Formula; Symmetry; Case; Theory; Remark; Result
Si(001)-(2×1) surface terminated with hydrogen except at the reaction site; -; band of the antisymmetric deformation of SiH3 bonded to C (2 modes per cell) at the reacting site after the step Si2H6(g) → SiH3* + SiH3* (at the two atoms of one dimer (bare Si and bare C)), slab model with a cell area of 2.4 nm²; r²SCAN+rVV10; the product may have lower forms; "harmonic wavenumber (intensity-weighted mean) 941 cm-1; harmonic wavenumber with D in place of H 675 cm-1"
Q³ α-cristobalite SiO2(101) surface (4.9 SiOH nm⁻²); -; "band of the antisymmetric N-C stretch of CH3 bonded to N (mixed with the rock of CH3 bonded to N; the higher in wavenumber of 2 such; 2 modes per cell) at the reacting site after the step O-Mo(NMe2)3* → O-MoH(NMe2)2* + MeN=CH2 (earlier: Mo(NMe2)4 binds at O-H and loses NMe2 as HNMe2), slab model with a cell area of 1.6 nm²"; r²SCAN+rVV10; "such values missed their lab check in r2SCAN+rVV10; the product may have lower forms"; harmonic wavenumber (intensity-weighted mean) 1178 cm-1
hydroxylated hexagonal La2O3(0001), with 10.0 OH per nm²; -; "band of the O-H stretch of OH bonded to three La (the lower in wavenumber of 2 such; one mode per cell) at the reacting site before the step O-H* + O-HfCl3* → (O)2HfCl2* + HCl (earlier: HfCl4 binds at O-H and loses Cl as HCl), 1.2 nm² cell"; rev-vdW-DF2; "such values missed their lab check in r2SCAN+rVV10; one of several forms of this termination"; harmonic wavenumber 3638 cm-1
hydroxylated monoclinic HfO2(001) (bridging OH density 7.6 nm⁻²); -; "band of the O-H stretch of OH bonded to three Hf (one mode per cell) at the reacting site before the step O-H* + O-HfCl3* → (O)2HfCl2* + HCl (earlier: HfCl4 binds at O-H and loses Cl as HCl; one surface proton had also moved), slab model with a cell area of 1.1 nm²"; GGA-PBEsol; such values missed their lab check in r2SCAN+rVV10; harmonic wavenumber 3496 cm-1
pristine Ru(0001) slab; -; "band of the rock of CH3 bonded to three Ru (the lower in wavenumber of 2 such; one mode per cell) at the reacting site after the step GaMe3 → GaMe2* + Me*, slab model with a cell area of 1.0 nm²"; rev-vdW-DF2; "such values missed their lab check in r2SCAN+rVV10; the product may have lower forms"; harmonic wavenumber 421 cm-1
4H-SiC; -; defect pair of B replacing Si and a C-on-Si antisite, 4H polytype, charge 0, C1 symmetry, local vibrational mode: the highest of 5 found about its light atoms, mostly of atoms other than the defect's C and B, in a phonon gap; RPBE at r²SCAN's lattice; "its lab check passed, but had no case like this; further local modes may be missing"; harmonic wavenumber 715 cm-1
(0001) face of beta-Si3N4 carrying 6.0 NH2 sites and 6.0 NH sites per nm²; -; "band of the N-C stretch of CH2 bonded to C and N (mixed with the N-C stretch of CH3 bonded to N; the higher in wavenumber of 2 such; one mode per cell) at the reacting site before the step N-Hf(NH2)(NEtMe)2* + NH3 → N-Hf(NH2)2(NEtMe)* + HNEtMe (earlier: Hf(NEtMe)4 binds at N-H and loses NEtMe as HNEtMe, then NH3 replaces the grafted group's NEtMe with NH2, releasing HNEtMe), slab model with a cell area of 1.5 nm²"; GGA-PBEsol; such values missed their lab check in r2SCAN+rVV10; harmonic wavenumber 1164 cm-1
tetragonal SnO; -; defect pair of Na replacing Sn and a H interstitial defect, charge 0, C1 symmetry, local vibrational mode: the 3rd highest of 3, a bend or wag of H across its bond to O; PBEsol at r²SCAN's lattice; -; harmonic wavenumber 761 cm-1
GaAs; -; defect pair of N replacing As and O replacing As, charge +1, Cs symmetry, local vibrational mode: the 3rd highest of 6, shared by the defect's N and O; r²SCAN; -; "harmonic wavenumber 412 cm-1; harmonic wavenumber (64-site cell, one k-point) 415 cm-1; harmonic wavenumber (¹⁵N in place of ¹⁴N at the defect's N) 410 cm-1; harmonic wavenumber (¹⁸O in place of ¹⁶O at the defect's O) 407 cm-1"
pristine Ta(110) slab; -; "band of the bend of CH bonded to two C and two Ta (the 2nd highest in wavenumber of 9 such; 2 modes per cell) at the reacting site after the step RuCp2 → Ru(C5H5)* + C5H5*, slab model with a cell area of 1.2 nm²"; GGA-PBEsol; "such values missed their lab check in r2SCAN+rVV10; the product may have lower forms"; harmonic wavenumber (intensity-weighted mean) 1196 cm-1
AlN; -; defect pair of B replacing Al and Y replacing Al, charge 0, Cs symmetry, local vibrational mode: the 2nd highest of 3; RPBE at r²SCAN's lattice; may lie within the host's longitudinal optical band; harmonic wavenumber 934 cm-1
amorphous InGaZnO4 with 6.9 OH/nm²; -; "band of the symmetric Si-Cl stretch of Cl bonded to Si (mixed with the Si-Si stretch of Si bonded to three Cl and Si; the highest in wavenumber of 3 such; one mode per cell) at the reacting site before the step O-H* + O-Si(SiCl3)Cl2* → (O)2Si(SiCl3)Cl* + HCl (earlier: Si2Cl6 binds at O-H and loses Cl as HCl; SiCl3 = trichlorosilyl), slab model with a cell area of 1.2 nm²"; rev-vdW-DF2; "such values missed their lab check in r2SCAN+rVV10; one small patch, and a learned potential made the glass"; harmonic wavenumber 586 cm-1
hydroxylated alpha-Al2O3 (0001) carrying 15.3 × 10¹⁴ bridging OH/cm²; -; "band of the bend of OH bonded to two Al (the 2nd highest in wavenumber of 4 such; 2 modes per cell) at the reacting site after the step O-H* + Si(nPr)Cl3 → O-Si(nPr)Cl2* + HCl, slab model with a cell area of 1.4 nm²"; GGA-PBEsol; "such values missed their lab check in r2SCAN+rVV10; the product may have lower forms; less sure, as it couples to atoms that were held"; harmonic wavenumber (intensity-weighted mean) 851 cm-1
bare (100) facet of TiN; -; band of the C-H stretch of CH3 bonded to Si (2 modes per cell) at the reacting site after the step SiMe3Cl → SiMe3* + Cl*, slab model with a cell area of 1.2 nm²; r²SCAN+rVV10; "such values missed their lab check in r2SCAN+rVV10; the product may have lower forms"; "harmonic wavenumber (intensity-weighted mean) 3041 cm-1; anharmonic wavenumber (Morse estimate) 2912 cm-1; harmonic wavenumber with D in place of H 2238 cm-1"
HfZrO4; Pc; C on O's site next to Ga on Hf's site, polar orthorhombic phase, Hf and Zr in alternate (001) planes, charge +3, at a 3-fold site of O, C1 symmetry, local vibrational mode: the 3rd highest of 4; RPBE at r²SCAN's lattice; "its lab check passed, but had no case like this; the structure may be metastable in r2SCAN"; harmonic wavenumber 872 cm-1
pristine Rh(111) slab; -; band of the umbrella of CH3 bonded to Al and Rh (one mode per cell) at the reacting site after the step AlMe3 → AlMe2* + Me*, slab model with a cell area of 1.0 nm²; GGA-PBEsol; "such values missed their lab check in r2SCAN+rVV10; the product may have lower forms"; harmonic wavenumber 1148 cm-1